DFT results

Task: estimate the r²SCAN+rVV10 result for a surface W atom (bonded to H and 10 W, and to Si of the adsorbate; 0.1 Å above the adsorbate-free surface's top heavy atom; one of 2 alike) beside the adsorbed product of the step SiH3(NiPr2) → SiH3* + NiPr2* on clean (110) surface of tungsten (0.88 nm⁻² coverage) (remark: the product may have lower forms).
Answer: bond length W-H 1.81 Å, shortest bond length W-W 2.72 Å, longest bond length W-W 3.24 Å and bond length W-Si (to the adsorbate) 2.49 Å